First-principles data

r2SCAN+rVV10 run on CaGa4Pt in Cmcm, (100) face finished: E_vac − EF = 4.18 eV
r2SCAN+rVV10 run on ordered Mg0.8Zn0.2Se in P21 finished: average volume per atom = 25.3 Å³ per atom